## AlIn<sub>2</sub>Sb<sub>3</sub> (P3m1, trigonal)
DFT (LDA) results
calculated E<sub>gap</sub>: 0.00 eV

## ordered Sc<sub>0.2</sub>Ga<sub>0.4</sub>Al<sub>0.4</sub>N (P1, triclinic)
DFT-HSE06 results
calculated E<sub>gap</sub>: 3.22 eV

## cubic Na<sub>2</sub>O<sub>4</sub>W
DFT-r2SCAN results
calculated E<sub>gap</sub>: 5.56 eV

## Ga2AlSbAs2 (Imm2)
DFT-PBE results
calculated E<sub>gap</sub>: 0.23 eV